Formula	Symmetry	System	Theory	E_vac − E_VBM [eV]
Hf2CN4	P-3m1	(10-11) surface plane, d_slab = 5.7 Å	r²SCAN	5.81
ordered Cd0.8Zn0.2S	R3m	(11-20) surface plane, d_slab = 8.1 Å	mBEEF	6.47
KCuCl2	R-3m	(10-10) surface plane, d_slab = 9.8 Å	HISS	5.94
CdTiTeO6	P312	(11-20) surface plane, d_slab = 5.2 Å	HSEsol	8.70
PbTi2O5	Pmmn	(100) surface plane, d_slab = 7.4 Å	r²SCAN	6.04
YAgS2	P2/m	(100) surface, 13.0 Å film	N12	4.82
CaAg2S2	P-3m1	(10-11) surface, 9.5 Å film	TM	4.68
InGa3PAs3	R3m	(11-20) surface plane, d_slab = 4.0 Å	HSEsol+SOC	5.76